Crystal & Symmetry & System & Method & Result \\
\hline
Sr3HfRuO7 & I4mm & +0.8% biaxial strain in the (001) plane & PBE & cell length a 4.084 Å; length of lattice vector c 20.70 Å; calculated density 6.295 g cm⁻³; mean NN distance 2.163 Å; shortest bond length from Sr to its first coordination sphere 2.418 Å; longest center-to-vertex distance in the Sr coordination polyhedron 2.939 Å \\
BiNbBr8 & C2/m & - & PBE+D3(BJ) & volume 32 A^3/atom \\